Calculated properties

compound & system & functional & remark & result \\
\hline
amorphous Si2N2O with NH2, OH and NH surface densities of 1.7, 3.4 and 3.4 nm⁻², respectively & etch step (*N)(*O)2Si(NH2) + HF(g) → (*N)(*O)SiF(NH2) + *OH (HF breaking the Si-O back bond, with a neighbouring group of the surface as the proton's relay), 1.18 nm² slab cell, reaction at the Si with starting bonds of 1.63 and 1.64 Å to O and 1.71 and 1.72 Å to N, of which the 1.63 Å one is cleaved & HSE06-D3(BJ)//r²SCAN+rVV10 & not checked against measurements; one patch of a glass that a learned potential made; one site of one small amorphous model; the surface is metastable, as it has a lower form & E_ads of the reactant (negative if bound) -0.92 eV; reaction energy at the most favourable site found (product relative to separated reactants) -0.61 eV \\
amorphous SiO2 (1.4 free OH per nm²) & ligand transfer O* + SiF4 → O-SiF3* + F*, which hands F to a top Si atom (originally bonded to 4 O), periodic surface cell, 1.45 nm² in area & r²SCAN+rVV10 & not checked against measurements; one patch of a glass that a learned potential made; the site is in a strained three-membered ring; the surface is metastable, as it has a lower form & reactant adsorption energy before reaction (negative means binding) -0.53 eV; reaction energy from the separated reactants to the product -1.94 eV \\
ScF3(100) at its fivefold site & ligand transfer F* + TiCl4 → Cl* + TiFCl3, which hands Cl to a top Sc atom (originally bonded to 5 F; already with 1 Cl in place of as many F), periodic surface cell, 1.62 nm² in area & HSE06-D3(BJ)//r²SCAN+rVV10 & not checked against measurements & reactant adsorption energy before reaction (negative means binding) -1.24 eV \\
β-ZrF4(100) & ligand transfer F* + Al(C2H5)3 → C2H5* + AlF(C2H5)2, which hands C2H5 to a top Zr atom (originally bonded to 6 F), 1.54 nm² cell & rev-vdW-DF2//r²SCAN+rVV10 & not checked against measurements & reactant adsorption energy before reaction (negative means binding) -0.62 eV; energy of reaction from the isolated reactants to the adsorbed products, without desorption -1.37 eV; overall reaction energy for the lowest-energy surface structure found, separated reactants to separated products -0.03 eV \\
(SH + H)/Ge(100)-(2×1) (one pair on each dimer, every SH on the same side of the row) & etch step (*Ge)2(*GeH)Ge(SH) + HBr(g) → (*Ge)2(*GeH)GeBr + H2S(g) (HBr replacing SH), Ge with initial-state bonds to S at 2.27 Å and to Ge at 2.45, 2.46 and 2.51 Å, 2.27 Å bond cleaving, in a 1.28 nm² cell & rev-vdW-DF2//r²SCAN+rVV10 & not checked against measurements & E_ads of the reactant (negative if bound) -0.39 eV; E(separated products) − E(separated reactants) -0.36 eV; ΔE_rxn from isolated reactants to adsorbed products (before desorption) -0.56 eV; desorption energy of the gas-phase product 0.20 eV \\
fluorinated wurtzite ZnO(10-10) with 11.9 F/nm² & ligand transfer F* + Al(NMe2)3 → NMe2* + AlF(NMe2)2, which hands NMe2 to a top Zn atom (originally bonded to 4 F and 1 O), periodic surface cell, 1.34 nm² in area & RPBE//r²SCAN+rVV10 & not checked against measurements; its electronic state is in doubt; the surface is metastable, as it has a lower form & reactant adsorption energy before reaction (negative means binding) -0.85 eV; energy of reaction from the isolated reactants to the adsorbed products, without desorption -0.79 eV; product desorption energy -0.07 eV \\
(110) surface of silicon with every outermost atom terminated by a single hydrogen atom & etch step (*Si)(*SiH)2SiBr + HBr(g) → (*Si)(*SiH)SiBr2 + *SiH2 (HBr breaking the Si-Si chain bond), simulation box with 1.25 nm² in-plane area & r²SCAN+rVV10 & not checked against measurements & E_ads of the reactant (negative if bound) -0.21 eV; reaction energy from separated reactants to product 1.13 eV \\
InAs (111)B (clean, 2x2 reconstruction) & reaction In(CH3)3(g) → In(CH3)2* + CH3* (dissociative adsorption) at two atoms of one trimer (bare As and bare As), slab model with a 1.92 nm² lateral cell & ωB97M-V//r²SCAN+rVV10 & not checked against measurements & reactant adsorption energy (negative if bound) -0.72 eV; reaction energy relative to the separated reactants, product at the best site found -1.38 eV \\
amorphous Al2O3 with no adsorbates or capping groups & etch step CF3I(g) → CF3 (on 1 O) + I (on 1 Al), with the surface's O-Al and O-Al formed, and O-Al parted (CF3I breaking its C-I bond), simulation box with 1.11 nm² in-plane area & rev-vdW-DF2//r²SCAN+rVV10 & not checked against measurements; one patch of a glass that a learned potential made & E_ads of the reactant (negative if bound) -0.51 eV; reaction energy from separated reactants to product -1.61 eV \\
(0001) surface of β-Si3N4 covered with 6.0 F/nm² and 6.0 NH/nm² & ligand transfer F* + SiCl3(CH3) → Cl* + SiFCl2(CH3), which hands Cl to a top Si atom (originally bonded to 3 N and 1 F), periodic surface cell, 1.50 nm² in area & ωB97M-V//r²SCAN+rVV10 & not checked against measurements & reactant adsorption energy before reaction (negative means binding) -0.45 eV; E_rxn, isolated reactants to isolated products 0.10 eV; energy of reaction from the isolated reactants to the adsorbed products, without desorption -0.40 eV; product desorption energy 0.50 eV \\
bare Si0.5Ge0.5(100), with buckled dimers (p(2×2)) & etch step CH3F(g) → CH3 (on 1 Ge) + F (on 1 Si) (CH3F breaking its C-F bond), 1.22 nm² cell & HSE06-D3(BJ)//r²SCAN+rVV10 & not checked against measurements; one random arrangement of the alloy & E_ads of the reactant (negative if bound) -0.35 eV; reaction energy from separated reactants to product -3.02 eV \\
3C-SiC(001)-2x1, H-covered except at the site & reaction H(g) + CH3* → CH2* + H2(g) (abstraction by a radical) at a surface Si atom, H on an adjacent Si, 1.52 nm² surface cell & r²SCAN+rVV10 & not checked against measurements; the surface has already gained unpaired spins & reactant adsorption energy (negative if bound) -0.69 eV \\